Computed values

According to RPBE on r²SCAN geometries, a substitutional Ga impurity at the Si site (Ga_Si) in orthorhombic titanium monosilicide in Pnma (chemical potentials bounded by the elemental phases or spontaneous vacancy formation, competing compounds not considered) (remark: not checked against measurements) has a heat of solution of bulk gallium at the Ti-rich limit of -0.87 eV and a heat of solution of bulk gallium at the Si-rich limit of 0.61 eV.
At the HSE06 on r²SCAN geometries level, interstitial Ni in amorphous InGaZnO4 (charge +2, Fermi level at the gap centre, ⟨lowest-energy site⟩ averaged over the simulation cells) (remark: not checked against measurements; a learned potential made the glass) shows a solution energy relative to a free nickel atom of -6.20 eV.
At the PBEsol on r²SCAN geometries level, a Cr interstitial defect (Cr_i) in hexagonal Ti2AlN in P63/mmc (remark: not checked against measurements) shows a heat of solution of Cr from bulk chromium of 3.37 eV.
At the DFT-r2SCAN level, a substitutional Be impurity at the Ru site (Be_Ru) in cubic RuTi in Pm-3m (remark: not checked against measurements) shows a dissolution energy of Be with elemental bulk Be and Ru as reference states of 1.58 eV.